Computed values

PBEsol+DMFT gives a neutral Pd vacancy (site 4 of 4) in Ca2MnPd9 [P4/mmm] (24-atom cell) a largest local d moment surviving at long times in the paramagnet of 4.082 μB and a largest equal-time local magnetic moment of any d shell of 4.152 μB.
PBEsol+DMFT gives a substitutional Pd impurity at the Pt site (Pd_Pt) (site 3 of 3) in Co3Pt5 [#123] (dopant: Pd, 20%) a largest local d moment surviving at long times in the paramagnet of 1.686 μB and a largest equal-time local magnetic moment of any d shell of 1.929 μB.
PBEsol+DMFT predicts that a substitutional Zn impurity at the Cd site (Zn_Cd) in Cs2CdNiF6 [#225] (substitution level 1/4) (remark: not the ground state) has a largest local d moment surviving at long times in the paramagnet of 1.936 μB and a largest equal-time local magnetic moment of any d shell of 1.952 μB.
PBEsol+DMFT predicts that NbWCo4 [#216] has a largest local d moment surviving at long times in the paramagnet of 0.324 μB, a largest equal-time local magnetic moment of any d shell of 1.744 μB and a quasiparticle mass enhancement 1/Z of 1.419.
PBEsol+DMFT predicts that a (100)-oriented slab of Nb3W4Mo4 (≈14-Å-thick layer with the outermost W substituted by Al, indices in the ordered crystal's lattice basis) has a largest local d moment surviving at long times in the paramagnet of 0.082 μB, a largest equal-time local magnetic moment of any d shell of 1.774 μB and a quasiparticle mass enhancement 1/Z of 1.068.
PBEsol+DMFT gives NiAuIn2 [#164] a largest local d moment surviving at long times in the paramagnet of 0.034 μB, a largest equal-time local magnetic moment of any d shell of 0.949 μB and a quasiparticle mass enhancement 1/Z of 1.115.
PBEsol+DMFT gives a substitutional Pt impurity at the Si site (Pt_Si) in D03 Fe3Si (substitution level 1/8) a largest local d moment surviving at long times in the paramagnet of 2.368 μB and a largest equal-time local magnetic moment of any d shell of 2.634 μB.
PBEsol+DMFT gives LuCuCoAsP [#20] a largest local d moment surviving at long times in the paramagnet of 0.121 μB, a largest equal-time local magnetic moment of any d shell of 1.337 μB and a quasiparticle mass enhancement 1/Z of 1.201.
PBEsol+DMFT predicts that a neutral Hf vacancy (V_Hf) in Sc3Hf3MnBi2 [#189] (supercell size: 27 atoms) has a largest local d moment surviving at long times in the paramagnet of 0.591 μB and a largest equal-time local magnetic moment of any d shell of 2.108 μB.
PBEsol+DMFT predicts that MnAgAl2 [#123] has a largest local d moment surviving at long times in the paramagnet of 2.466 μB and a largest equal-time local magnetic moment of any d shell of 2.899 μB.
PBEsol+DMFT gives a substitutional Ge impurity at the Co site (Ge_Co) in L21 MnCo2Sn (dopant: Ge, 12.5%) a largest local d moment surviving at long times in the paramagnet of 3.460 μB and a largest equal-time local magnetic moment of any d shell of 3.623 μB.
PBEsol+DMFT gives a (110)-oriented RuCoCuAl surface [#216] (6.1 Å slab) a largest local d moment surviving at long times in the paramagnet of 1.116 μB, a largest equal-time local magnetic moment of any d shell of 1.653 μB and a quasiparticle mass enhancement 1/Z of 2.176.
PBEsol+DMFT predicts that KVS2O8 [R-3] has a largest local d moment surviving at long times in the paramagnet of 1.965 μB and a largest equal-time local magnetic moment of any d shell of 2.148 μB.
PBEsol+DMFT gives a substitutional Au impurity at the Ag site (Au_Ag) in Hf4CoAg [#123] (substitution level 1/4) a largest local d moment surviving at long times in the paramagnet of 0.530 μB and a largest equal-time local magnetic moment of any d shell of 1.509 μB.
PBEsol+DMFT predicts that LiNi2P2 [I4/mmm] has a largest local d moment surviving at long times in the paramagnet of 0.067 μB and a largest equal-time local magnetic moment of any d shell of 0.989 μB.
PBEsol+DMFT gives Pb2HfRuO6 [#87] a largest local d moment surviving at long times in the paramagnet of 1.667 μB and a largest equal-time local magnetic moment of any d shell of 2.026 μB.
PBEsol+DMFT gives a (110)-oriented TiFe2Ga surface [#225] (6.1 Å slab) a largest local d moment surviving at long times in the paramagnet of 1.133 μB, a largest equal-time local magnetic moment of any d shell of 2.056 μB and a quasiparticle mass enhancement 1/Z of 2.207.
PBEsol+DMFT gives a neutral Co-on-Ag antisite in Mo6CoAg [Pm-3] (32-atom cell) a largest local d moment surviving at long times in the paramagnet of 0.537 μB and a largest equal-time local magnetic moment of any d shell of 1.777 μB.
PBEsol+DMFT predicts that a substitutional Si impurity at the Ge site (Si_Ge) in Fe2Co5Ge [#55] (substitution level 1/4) has a largest local d moment surviving at long times in the paramagnet of 2.441 μB and a largest equal-time local magnetic moment of any d shell of 2.695 μB.
PBEsol+DMFT gives Ni substituting for Fe in Nb2FePd [P4/mmm] (12.5% Ni) a largest local d moment surviving at long times in the paramagnet of 0.497 μB and a largest equal-time local magnetic moment of any d shell of 1.822 μB.
PBEsol+DMFT gives a substitutional S impurity at the O site (S_O) (site 2 of 2) in Mg2VO3 [#71] (substitution level 1/18) a largest local d moment surviving at long times in the paramagnet of 2.911 μB and a largest equal-time local magnetic moment of any d shell of 2.985 μB.
PBEsol+DMFT predicts that Co2PtNi9 [#123] has a largest local d moment surviving at long times in the paramagnet of 1.400 μB and a largest equal-time local magnetic moment of any d shell of 1.790 μB.
PBEsol+DMFT predicts that a (10-10)-oriented Mg6MnGa2 surface [#189] (20.8 Å slab) (remark: not the ground state) has a largest local d moment surviving at long times in the paramagnet of 3.519 μB and a largest equal-time local magnetic moment of any d shell of 3.622 μB.
PBEsol+DMFT predicts that β-Cu3V2O8 (remark: not the ground state) has a largest local d moment surviving at long times in the paramagnet of 0.879 μB and a largest equal-time local magnetic moment of any d shell of 0.965 μB.
PBEsol+DMFT gives Mn6Co5Pt [#71] a largest local d moment surviving at long times in the paramagnet of 3.435 μB and a largest equal-time local magnetic moment of any d shell of 3.618 μB.
PBEsol+DMFT gives neutral interstitial N (N_i) in TaVN [#156] (supercell size: 27 atoms) a largest local d moment surviving at long times in the paramagnet of 0.222 μB and a largest equal-time local magnetic moment of any d shell of 1.822 μB.
PBEsol+DMFT predicts that a (010)-oriented AgCoF4 surface [#65] (10.9 Å slab) (remark: not the ground state) has a largest local d moment surviving at long times in the paramagnet of 2.837 μB and a largest equal-time local magnetic moment of any d shell of 2.866 μB.
PBEsol+DMFT predicts that Fe9Co2Pt [#123] has a largest local d moment surviving at long times in the paramagnet of 2.300 μB and a largest equal-time local magnetic moment of any d shell of 2.617 μB.
PBEsol+DMFT gives LaRuAsO [#129] a largest local d moment surviving at long times in the paramagnet of 0.091 μB and a largest equal-time local magnetic moment of any d shell of 1.478 μB.
PBEsol+DMFT predicts that V5P3 [#193] has a largest local d moment surviving at long times in the paramagnet of 0.313 μB and a largest equal-time local magnetic moment of any d shell of 1.909 μB.
PBEsol+DMFT gives a (110)-oriented CrRh surface [#123] (5.5 Å slab) (remark: doubtful: the result may owe much to the strain of another method's geometry) a largest local d moment surviving at long times in the paramagnet of 4.148 μB and a largest equal-time local magnetic moment of any d shell of 4.271 μB.
PBEsol+DMFT predicts that a substitutional Cd impurity at the Pt site (Cd_Pt) (site 2 of 2) in D024 TiPt3 [#194] (dopant: Cd, 8.33%) has a largest local d moment surviving at long times in the paramagnet of 0.249 μB and a largest equal-time local magnetic moment of any d shell of 1.598 μB.